Computed values

Compound & Space group & Case & Functional & Abbe number including spin–orbit coupling \\
\hline
rhombohedral Rb$_2$GeTeO$_6$ & R3, #146 & gap: HSE06, wavelength: 589, thickness: 500 & an independent-particle absorption spectrum with spin-orbit coupling (PBE, with HSE06's shift) & 42.2 \\